Simulation summary

Crystal  Case  Functional  Remark  Result
bare W(110) slab  reaction Mo(NtBu)2(NMe2)2 → Mo(NtBu)2(NMe2)* + NMe2* (Mo(NtBu)2(NMe2)2 = bis(tert-butylimido)bis(dimethylamido)molybdenum) at a full inhibitor layer of butanethiol (bound by BuSH → C4H9S* + ½ H2; 6.1 per nm²), less one molecule per cell,, cell footprint 1.48 nm²  optB88-vdW//r²SCAN+rVV10  not checked against measurements; a surface atom is drawn up, over an unknown barrier; from a constrained structure, not a true saddle; the reference layer relaxed to a lower form  transition-state energy (relative to the separated reactants) 5.50 eV; activation barrier (from the adsorbed state) 6.55 eV; shift of the transition-state energy by the inhibitor (inhibited less uninhibited surface, each at its best site) 10.30 eV
clean WC(0001) (W-terminated)  reaction Hf(NEtMe)4 → C12H31HfN4* + H* (by C-H scission; Hf(NEtMe)4 = tetrakis(ethylmethylamido)hafnium), cell footprint 0.88 nm²  RPBE//r²SCAN+rVV10  r2SCAN+rVV10 missed its lab check on barriers; crowded by its periodic images  transition-state energy (relative to the separated reactants) 0.93 eV
bare Ru(0001) slab  reaction HfCp2Me2 → C12H15Hf* + H* (by C-H scission; HfCp2Me2 = bis(cyclopentadienyl)dimethylhafnium) at a full inhibitor layer of butanethiol (bound by BuSH → C4H9S* + ½ H2; 5.7 per nm²), less one molecule per cell,, cell footprint 1.57 nm²  optB88-vdW//r²SCAN+rVV10  not checked against measurements; an unconfirmed saddle; the inhibitors move aside, over an unknown barrier  transition-state energy (relative to the separated reactants) 1.30 eV; activation barrier (from the adsorbed state) 2.20 eV; shift of the transition-state energy by the inhibitor (inhibited less uninhibited surface, each at its best site) 2.27 eV
bare Cu(111) slab  reaction HfCl4 → HfCl3* + Cl* at a full inhibitor layer of phenylphosphonic acid (bound by PhPO3H2 → PC6H6O3* + ½ H2; 4.7 per nm²), cell footprint 1.48 nm²  r²SCAN+rVV10  not checked against measurements; the inhibitors move aside, over an unknown barrier; the top may be a constrained point on the way into the layer  transition-state energy (relative to the separated reactants) 2.56 eV; shift of the transition-state energy by the inhibitor (inhibited less uninhibited surface, each at its best site) 3.67 eV
clean amorphous HfO₂  reaction [C6H6N]* + Ru(tmm)(CO)3 → [C6H6N]Ru(tmm)(CO)2* + CO (Ru(tmm)(CO)3 = tricarbonyl(trimethylenemethane)ruthenium) at a full inhibitor layer of aniline (bound by aniline → C6H6N* + H*; 1.7 per nm²), less one molecule per cell,, cell footprint 1.19 nm²  rev-vdW-DF2//r²SCAN+rVV10  not checked against measurements; an unconfirmed saddle; one patch of a glass that a learned potential made; the reference layer relaxed to a lower form  transition-state energy (relative to the separated reactants) 0.75 eV; activation barrier (from the adsorbed state) 1.60 eV
pristine TiN(100)  reaction Ru(tmm)(CO)3 → Ru(tmm)(CO)2* + CO* (Ru(tmm)(CO)3 = tricarbonyl(trimethylenemethane)ruthenium) at a full inhibitor layer of dichlorodimethylsilane (bound by SiMe2Cl2 → SiC2H6Cl* + Cl*; 1.7 per nm²), less one molecule per cell,, cell footprint 1.78 nm²  rev-vdW-DF2//r²SCAN+rVV10  not checked against measurements; from a constrained structure, not a true saddle  transition-state energy (relative to the separated reactants) 0.13 eV; shift of the transition-state energy by the inhibitor (inhibited less uninhibited surface, each at its best site) 0.42 eV
a-SiO₂ with an OH site density of 4.1 sites/nm²  reaction O-[C10H23Si]* + Ru(EtCp)2 → O-Ru(EtCp)* + [C10H23Si]EtCp (Ru(EtCp)2 = bis(ethylcyclopentadienyl)ruthenium) at a full inhibitor layer of (dimethylamino)dimethyl(octyl)silane (bound by SiMe2(nOct)(NMe2) + H* → SiC10H23* + C2H7N; 2.8 per nm²), less one molecule per cell,, cell footprint 1.45 nm²  ωB97M-V//r²SCAN+rVV10  not checked against measurements; from a constrained structure, not a true saddle; one patch of a glass that a learned potential made; the reference layer relaxed to a lower form; the slab has a lower form  transition-state energy (relative to the separated reactants) 4.66 eV; activation barrier (from the adsorbed state) 5.64 eV
GaN(0001) fully covered by OH and H₂O in a 3:1 ratio, one per top Ga site  reaction MoCl5 → MoCl5* (in which the surface's O-H bond parts), cell footprint 1.05 nm²  r²SCAN+rVV10  this method missed its lab check on barriers; from a constrained structure, not a true saddle; the polar slab has an unscreened field; the slab has a lower form  transition-state energy (relative to the separated reactants) -0.48 eV
amorphous MoO₃ surface bearing 4.1 OH groups per square nanometer, a model of the native oxide on Mo metal  reaction O-H* + Ru(EtCp)2 → O-Ru(EtCp)* + EtCpH (Ru(EtCp)2 = bis(ethylcyclopentadienyl)ruthenium) at a full inhibitor layer of aniline (bound by aniline + OH* → C6H6N* + H2O; 2.7 per nm²), less one molecule per cell,, cell footprint 1.46 nm²  rev-vdW-DF2//r²SCAN+rVV10  not checked against measurements; an unconfirmed saddle; one patch of a glass that a learned potential made  transition-state energy (relative to the separated reactants) -0.47 eV; activation barrier (from the adsorbed state) 0.37 eV; shift of the transition-state energy by the inhibitor (inhibited less uninhibited surface, each at its best site) -0.48 eV
a-Al₂O₃ with an OH site density of 7.2 sites/nm²  reaction O-[C3H9Si]* + InMe3 → O-InMe2* + [C3H9Si]Me (InMe3 = trimethylindium) at a full inhibitor layer of (dimethylamino)trimethylsilane (bound by SiMe3(NMe2) + H* → SiC3H9* + C2H7N; 2.7 per nm²), less one molecule per cell,, cell footprint 1.11 nm²  rev-vdW-DF2//r²SCAN+rVV10  not checked against measurements; one patch of a glass that a learned potential made; the slab has a lower form  transition-state energy (relative to the separated reactants) 2.06 eV; activation barrier (from the adsorbed state) 3.14 eV; reaction energy (from the separated reactants to the adsorbed products) -0.32 eV; reaction energy (from the separated reactants to the separated products) 0.18 eV
amorphous Ta₂O₅ with 4.7 OH per nm² after the reaction O-H* + Ru(EtCp)(dmpd) → O-Ru(EtCp)* + Hdmpd  reaction Ru(EtCp)* + H2 → RuH* + EtCpH, cell footprint 1.27 nm²  r²SCAN+rVV10  not checked against measurements; from a constrained structure, not a true saddle; one patch of a glass that a learned potential made; the precursor's own reaction is doubtful; the slab has a lower form  transition-state energy (relative to the separated reactants) 0.31 eV
pristine NiAl(110)  reaction [C4H9S]* + Hf(NMe2)4 → NMe2* + [C4H9S]Hf(NMe2)3 (Hf(NMe2)4 = tetrakis(dimethylamido)hafnium) at a full inhibitor layer of butanethiol (bound by BuSH → C4H9S* + ½ H2; 6.5 per nm²), less one molecule per cell,, cell footprint 0.92 nm²  rev-vdW-DF2//r²SCAN+rVV10  not checked against measurements; a lower path may exist; a surface atom is drawn up, over an unknown barrier; an inhibitor lifts off the surface, over an unknown barrier; from a constrained structure, not a true saddle; the reference layer relaxed to a lower form  transition-state energy (relative to the separated reactants) 2.23 eV; activation barrier (from the adsorbed state) 2.97 eV
bare Co(0001) slab  reaction Ru(tmm)(CO)3 → Ru(tmm)(CO)2* + CO* (Ru(tmm)(CO)3 = tricarbonyl(trimethylenemethane)ruthenium) at a full inhibitor layer of trimethoxy(propyl)silane (bound by Si(nPr)(OMe)3 → SiC6H15O3* + ½ H2; 1.4 per nm²), cell footprint 1.47 nm²  rev-vdW-DF2//r²SCAN+rVV10  not checked against measurements; from a constrained structure, not a true saddle; the inhibitors move aside, over an unknown barrier  transition-state energy (relative to the separated reactants) -2.22 eV; shift of the transition-state energy by the inhibitor (inhibited less uninhibited surface, each at its best site) 0.19 eV
model of the native oxide film on cobalt, wurtzite CoO(0001) with bridging OH at a surface density of 5.7 nm⁻²  reaction O-H* + HfCp(NMe2)3 → O-Hf(NMe2)3* + CpH (HfCp(NMe2)3 = (cyclopentadienyl)tris(dimethylamido)hafnium), cell footprint 1.40 nm²  HSE06-D3(BJ)//r²SCAN+rVV10  r2SCAN+rVV10 missed its lab check on barriers; a higher saddle may lie on the way; a lower path may exist  transition-state energy (relative to the separated reactants) -0.73 eV